Calculated properties

amorphous ternary oxide containing indium and gallium in a mole ratio of 1 to 1, O atom (bonded to 1 In and 2 Ga; to 2 In and 2 Ga without the defect; 2.54 Å from the defect) at an O vacancy holding two H (charge 0; as two H on metals; the missing O was bonded to 3 In and 1 Ga; nearest metals In at 1.9 Å, In at 2.1 Å, Ga at 2.4 Å, In at 2.5 Å and In at 3.9 Å); r2SCAN (remark: not checked against measurements; a learned potential made the glass; with the core hole its sign may differ); initial-state contribution to the O 1s binding energy shift from the average over O atoms in the defect-free film: 0.53 eV; initial-state O 1s core-level binding energy shift relative to the same atom in the defect-free structure: 0.22 eV
wurtzite Al0.75Sc0.25N with Mg on 4.17% of the cation sites and Zr on 4.17% of the cation sites, stress-free, one quasi-random Al32Sc12Zr2Mg2N48 cell, uniform polarization reversal through the layered hexagonal structure; HSE06 on r2SCAN+rVV10 geometries (remark: not checked against measurements); ΔE_sw (switching barrier): 86.4 meV per formula unit
initially bare Ge(100), with buckled dimers (p(2×2)), after adsorbing 12.5 I per nm², reaction HI(g) → I(surface) + 1/2 H2(g), 1.28 nm² cell; HSE06//r2SCAN+rVV10 (remark: r2SCAN+rVV10 missed its lab check on metals; a lower structure may exist; a rebuilt layer, which a real surface needn't reach); mean reaction energy between zero coverage and this coverage: -0.66 eV
Zr4Al3 (space group P6/mmm), C at a vacancy of Al near Al on Zr's site, replacing one 2d Zr atom; PBEsol + defect scattering theory (remark: not checked against measurements; another form may be the real one); average residual resistivity per at.% over crystal directions, dilute limit: 35.4 μΩ cm per at.%
missing O atom with H added, near the boundary of amorphous Al2O3 on amorphous SiO2, z = 2.1 Å into amorphous Al2O3, with z = 0 at interface 1; HSE06 (remark: one site in one model; an unsure charge correction; a lower structure may be missing; not checked against measurements); dissociation energy for release of a free H atom, E_F at midgap of a-Al2O3: 2.11 eV
hafnium zirconate (HfZrO4) (space group Pc, no. 7), pair made of Ta replacing Hf and a vacancy on the O sublattice, polar o-phase, (001) planes stacked Hf/Zr/Hf/Zr, q = -3, O site with 2 × d(Zr–O) of 2.04–2.16 Å and 1 × d(Hf–O) of 2.13 Å; r2SCAN (remark: such values missed their lab check, which had only other elements); initial-state ΔBE(Zr 3d) vs. defect-free crystal (single atom at r = 2.3 Å from defect center): -1.65 eV; initial-state ΔBE(Zr 3d) vs. defect-free crystal (single atom at r = 2.5 Å from defect center): -1.34 eV; initial-state ΔBE(Hf 4f) vs. defect-free crystal (single atom at r = 3.0 Å from defect center): -0.60 eV
the product complex of the gas-phase ligand exchange RuOF4 + Zn(C2H5)2 → RuO(C2H5)F3 + Zn(C2H5)F, singlet; ωB97X-D3(BJ); ΔS with respect to the free reactants at 298 K and 1 bar: -172.1 J/(mol K); d(F–Zn) of the shorter extra bond linking the two reactants: 2.10 angstrom; Mayer bond order of the shorter additional F-Zn bond between the two reactants: 0.23; length of the longer additional bond between the reactants (F-Zn): 2.16 angstrom; MBO(F–Zn) for the longer additional inter-reactant bond: 0.20; net charge of the first reactant fragment from Hirshfeld population analysis: -0.37 e
ScN (space group Fm-3m), in tension along [111], other stresses relaxed; r2SCAN; minimum eigenvalue of the acoustic tensor at 7.5% tensile strain: 88.0 GPa
protonolysis reaction PtCl2(CO)2 + CH3C(O)OH → Pt(CH3C(O)O)Cl(CO)2 + HCl in the gas phase; CCSD(T)//ωB97X-D3(BJ) (remark: the same calculation in ωB97M-V missed its lab check on activation energies; its basis overbinds saddles with such heavy atoms, so the barrier is probably too low); singlet TS enthalpy at 298 K with respect to the isolated reactants (step 2 of 2): 18.8 kJ/mol
amorphous phase of In-Ga-Zn-O with 10:1:1 cation stoichiometry, O atom (bonded to 4 In; 2.76 Å from the defect) at an O vacancy holding two H (charge +2; as one H on metal and a hydroxyl; the missing O was bonded to 2 Ga and 1 Zn; nearest metals Ga at 1.8 Å, Zn at 1.9 Å, Ga at 2.8 Å, Ga at 3.2 Å and In at 3.5 Å); r2SCAN (remark: such values missed their lab check; a learned potential made the glass); nuclear quadrupole coupling constant C_Q of ¹⁷O: 3.26 MHz; quadrupolar asymmetry parameter η_Q: 0.30
O vacancy with added NH near the a-Al2O3/a-InGaZnO4 interface, z = 0.7 Å into amorphous InGaZnO4, with z = 0 at interface 2; HISS (remark: one site in one model; shallow levels aren't counted; the passivant doesn't stay bonded at the defect; includes a wider rearrangement of the stack; a more oxidized form may be more stable; a charge that is stable in HSE06 wasn't tried in r2SCAN); most stable defect charge state with the Fermi energy at the amorphous InGaZnO4 valence-band edge: 6 e
a single Co adatom on Cu(111) with Sb in a quarter of its top layer; r2SCAN+rVV10 (remark: this method missed its lab check on metal adatoms; the added element's arrangement is assumed); adsorption energy relative to the free atom (negative = bound): -2.906 eV
amorphous phase of In-Ga-Zn-O with 3:1:1 cation stoichiometry, In atom (bonded to 5 O; 3.69 Å from the defect) at an O vacancy (charge +2; the missing O was bonded to 1 In and 2 Ga; nearest metals Ga at 2.1 Å, Ga at 2.2 Å, In at 2.8 Å, In at 3.4 Å and In at 3.5 Å); r2SCAN (remark: not checked against measurements; a learned potential made the glass; without the cell's charged background, about 0.2 eV higher per unit of positive charge; with the core hole its sign may differ); initial-state contribution to the In 1s binding energy shift from the average over In atoms in the defect-free film: -0.28 eV; initial-state In 1s core-level binding energy shift relative to the same atom in the defect-free structure: 0.03 eV
α-cristobalite SiO2(101) with 4.9 single silanols per nm², band of the C-C stretch of CH3 bonded to C (mixed with the symmetric N-C stretch of CH2 bonded to C and N; rock of CH3 bonded to C; the higher in wavenumber of 2 such; 5 modes per cell) at the reacting site after the step O-H* + Hf(NEt2)4 → O-Hf(NEt2)3* + HNEt2, 1.6 nm² cell; rev-vdW-DF2 (remark: the product may have lower forms); mean length of the bonds involved in the stretch: 1.530 angstrom
β-gallium sesquioxide, pair made of Mg replacing Ga and Si replacing Ga, q = +1, S = 1/2, 4-fold and 6-fold coordinated Ga sites with mean O–Ga distances of 1.84 and 2.00 Å, approximate C1 symmetry; r2SCAN on HSE06 geometries; total spin population on the Ga atoms: -0.02 electrons; total spin population on the Mg atoms: 0.00 electrons; total spin population on the O atoms: 1.02 electrons; total spin population on the Si atoms: 0.00 electrons
SiO2 cluster model Si(OSiH3)(OH)2-OSiH3 in the intermediate state of its Si–O bond-breaking reaction with F⁻ in water, no further explicit waters, etchant at 1 mol/L, associative path; at this point: adduct; ωB97M-V/SMD//B3LYP-D4; Si–O(leaving group) Wiberg bond index: 0.63; charge of the central Si in Knizia's intrinsic atomic orbital scheme: 1.90 e; IAO atomic charge on the departing O atom: -1.02 e; WBI(Si–F, new bond): 0.46
one monolayer of SnGeS2 in the SnS structure type, oriented with Ge,S above and Sn,S below, in a form with the cell's two metals shifted opposite ways, on the polar form's lattice; r2SCAN+rVV10 (remark: not checked against measurements); energy measured from that of the polar phase: 157.40 meV per 4-atom cell
water attack on cluster-modeled GeO2 (Ge(OGeH3)2(OH)-OGeH3) with Ge-O bond rupture in aqueous solution, in neat water with 3 additional explicit waters, associative route; ωB97M-V/SMD//B3LYP-D4 (remark: this method missed its lab check); ΔG of the reactant complex vs. separated reactants (25 °C): 10.0 kJ/mol; ΔG‡(TS1) relative to separated reactants (Ge–O formation + 2 H transfers, 25 °C): 67.6 kJ/mol; Gibbs free energy at 25 °C of adduct intermediate Int1 referenced to the infinitely separated reactants: 35.2 kJ/mol; relative Gibbs energy of the adduct INT2 (25 °C, separated reactants as zero): 33.9 kJ/mol; relative free energy of TS2 at 25 °C (Ge-O cleavage, separated reactants taken as zero): 34.3 kJ/mol; Gibbs energy ΔG of the post-reactive complex relative to the reactants at infinite separation (25 °C): 21.2 kJ/mol
F-terminated α-Al2O3(0001) (10.2 F/nm²), ligand transfer F* + BCl3 → Cl* + BFCl2, which hands Cl to a top Al atom (originally bonded to 2 O and 2 F; already with 1 Cl in place of as many F), in-plane supercell area: 1.37 nm2; rev-vdW-DF2//r2SCAN+rVV10 (remark: not checked against measurements; the starting surface has a lower form); ΔE_ads before reaction (negative if bound): -0.34 eV; net reaction energy including product desorption, relative to the separated reactants: 0.69 eV; energy of reaction from the isolated reactants to the adsorbed products, without desorption: 0.43 eV; desorption energy of the gaseous reaction product: 0.26 eV
zinc-blende indium monophosphide (space group F-43m, no. 216), Fe replacing In, charge -1, spin 2, about D2d symmetry, nucleus: In with 4 P at 2.56 Å, 8.34 Å from the atom with the most spin, mean of 8 alike; PBEsol on HSE06 geometries (remark: a mean over unlike nuclei or directions; another electronic state than HSE06's); Voronoi atomic spin population ρ: 0.002 electrons
aqueous cleavage of the Si-N bond of Si(SiH3)3-NHSiH3 (a cluster model of silicon-rich nitride) by F⁻, 3 additional explicit water molecules, 1 M etchant, associative mechanism; PBE0-D3(BJ)/SMD//B3LYP-D4 (remark: this method missed its lab check); ΔG of the reactant complex vs. separated reactants (25 °C): 31.0 kJ/mol; ΔG‡(TS1) vs. separated reactants (Si–F formation, 25 °C): 61.1 kJ/mol; Gibbs free energy at 25 °C of adduct intermediate Int1 referenced to the infinitely separated reactants: 46.5 kJ/mol; ΔG‡(TS2, H transfer) measured from the separated reactants at 25 °C: 74.2 kJ/mol; relative Gibbs energy of the adduct INT2 (25 °C, separated reactants as zero): 74.3 kJ/mol
RuCl2(CO)3* on Al-terminated RuAl(100) precovered with 14.9 Al*/nm², periodic surface cell of 1.07 square nanometres; optB88-vdW//rev-vdW-DF2 (remark: the same calculation in rev-vdW-DF2 missed its lab check on clean surfaces; it may split as it lands; an adsorbed state may be short-lived; the layer is metastable); ΔΔE_ads vs. clean surface (positive = weaker binding): -0.01 eV
bare rutile SnO2(110), ordered monolayer of the carboxylic acid C12H24O3 (R-COOH → RCOO* + H*, R = 11-hydroxyundecyl, H* on a surface anion), grafting density 4.66 molecules/nm², 2 per simulation cell; rev-vdW-DF2 (remark: sensitive to the slab's thickness; not every molecule is bonded to the surface; protons moved, so the layer isn't quite the equation's product); tail gauche bond count: 0 per cell; average number of molecule–surface bonds: 1 per molecule; mean bonding distance between oxygen in the molecule and tin in the surface: 2.17 angstrom
H_i in a-In-Si-O (In:Si = 14:1), N = 152 atoms, sample 5; HISS + transition-state theory with r2SCAN prefactors (remark: a learned potential made the glass; the activation energy is too high, to judge by measurements on In-Ga-Zn oxides); log10 D (cm²/s) at 100 °C, q = +1: -20.4; log10 D (cm²/s) at 200 °C, q = +1: -16.4; log10 D (cm²/s) at 300 °C, q = +1: -13.9; log10 D (cm²/s) at 400 °C, q = +1: -12.1